DFT results

We ran r2SCAN+D4 on niobium tribromide [Pmmn, orthorhombic] and found that its magnetic moment is 0.00 μB per atom.
When CaLiF₃ [R3c, rhombohedral] is calculated with r2SCAN+rVV10, the magnetic moment is 0.00 μB per atom.
We ran r2SCAN meta-GGA on MnLiAs [P4₂/mmc, tetragonal] and found that its magnetic moment is 0.00 μB per atom.
We ran r2SCAN+rVV10 on Ta3S2 [Aem2] and found that its magnetic moment is 0.00 μB per atom.
We ran r2SCAN+U+rVV10 on vanadium(II) chloride [P3̄1c, trigonal] and found that its magnetic moment is 0.00 μB per atom.
We ran r2SCAN+rVV10 on ThY₂CaTe₆ [Pmc2₁, orthorhombic] and found that its magnetic moment is 0.00 μB per atom.
We ran r2SCANh on BiBaO₂F [P4/nmm, tetragonal] and found that its magnetic moment is 0.00 μB per atom.
When ZnLi₂O₂ [P3̄m1, trigonal] is calculated with r2SCAN meta-GGA, the magnetic moment is 0.00 μB per atom.
When HgAu₂Cs₂ [P4̄m2, tetragonal] is calculated with DFT (PBE), the magnetic moment is 0.00 μB per atom.
We ran r2SCAN meta-GGA on AuLaBa₂O₆ [C2/m, monoclinic] and found that its magnetic moment is 0.00 μB per atom.
We ran r2SCAN+U on MnNa₄OF₄ [P4/nmm, tetragonal] and found that its magnetic moment is 0.00 μB per atom.
We ran HSE06 hybrid DFT on Co2VO5 [C2/c] and found that its magnetic moment is 0.00 μB per atom.
We ran r2SCAN meta-GGA on Ti2TlCBi2 [P63/mmc] and found that its magnetic moment is 0.00 μB per atom.
We ran r2SCAN meta-GGA on Pt₂Y₂Eu [R3̄, rhombohedral] and found that its magnetic moment is 1.49 μB per atom.
When Li₂CsBS₃ [Pmmn, orthorhombic] is calculated with r2SCAN meta-GGA, the magnetic moment is 0.00 μB per atom.
We ran r2SCAN meta-GGA on NaCl-type lanthanum arsenide and found that its magnetic moment is 0.00 μB per atom.
When MnCsS₂ [I4̄2d, tetragonal] is calculated with r2SCAN+rVV10, the magnetic moment is 1.00 μB per atom.
When PbTl₂O₂ [Cmcm, orthorhombic] is calculated with r2SCAN+rVV10, the magnetic moment is 0.00 μB per atom.
We ran r2SCAN+rVV10 on Co₃NaO₆ [C2/m, monoclinic] and found that its magnetic moment is 0.00 μB per atom.
When Mn₃Ba₂Sb₂O₂ [I4/mmm, tetragonal] is calculated with r2SCAN+rVV10, the magnetic moment is 0.00 μB per atom.
When KBeF3 [Pm-3m] is calculated with HSE06 hybrid DFT, the magnetic moment is 0.00 μB per atom.
We ran r2SCAN+rVV10 on SnIF [P4/nmm] and found that its magnetic moment is 0.00 μB per atom.
When CsAg [Pm-3m] is calculated with r2SCAN+rVV10, the magnetic moment is 0.00 μB per atom.
When Ta₄Al₂O₁₃ [C2/m, monoclinic] is calculated with DFT (PBE), the magnetic moment is 0.00 μB per atom.
When boron triiodide [P6₃/m, hexagonal] is calculated with HSE06+D3, the magnetic moment is 0.00 μB per atom.
We ran r2SCAN meta-GGA on AuCa₂As [Fm3̄m, cubic] and found that its magnetic moment is 0.00 μB per atom.
When Zr5N4Se4 [P2/m] is calculated with r2SCAN meta-GGA, the magnetic moment is 0.00 μB per atom.
We ran r2SCAN meta-GGA on Zn₃Au₂Na [P6/mmm, hexagonal] and found that its magnetic moment is 0.00 μB per atom.
When AlLiTe₃ [Cc, monoclinic] is calculated with r2SCAN+rVV10, the magnetic moment is 0.00 μB per atom.
When CaPtBe2 [R-3m] is calculated with r2SCAN meta-GGA, the magnetic moment is 0.00 μB per atom.
When CuLuO₂ [P6₃/mmc, hexagonal] is calculated with DFT (PBE), the magnetic moment is 0.00 μB per atom.
When FeRb₂I₄ [P2₁/m, monoclinic] is calculated with r2SCAN+rVV10, the magnetic moment is 0.00 μB per atom.